Computed values

| Crystal | Theory | Remark | Exchange rate per path with a surface atom at 25 °C [s⁻¹] | Exchange rate per path with a surface atom at 100 °C [s⁻¹] | Exchange rate per path with a surface atom at 250 °C [s⁻¹] |
|---|---|---|---|---|---|
| a single Ti adatom on Cu(110) under 3% of biaxial tension | transition-state theory on RPBE with r2SCAN+rVV10's prefactor | not checked against measurements; the adatom is metastable, as it's lower once it enters or rearranges the surface; the prefactor is assumed, and may be tenfold off | 3.5e+09 | 1.3e+10 | 5.9e+10 |
| single Ta adatom on 3% biaxially tensile-strained Al(111) | transition-state theory on r2SCAN+rVV10 | not checked against measurements; the prefactor is assumed, and may be tenfold off | 1.7e+10 | 7.1e+10 | 3.8e+11 |